Calculated properties

At the ωB97X-D3(BJ) level, Hf(NH₂)I₃ + NH₃ → Hf(NH₂)₂I₂ + HI (gas-phase protonolysis) shows a length of the reacting Hf–I bond in the first reactant of 2.67 Å, a Hf-I Mayer BO (reacting bond, reactant 1) of 1.16, a Hirshfeld stockholder charge of the first reactant's hafnium atom of 0.51 e, a d(H–N) of the reacting bond in the second reactant of 1.01 Å and a Mayer bond order of the reacting H-N bond in the second reactant of 1.00.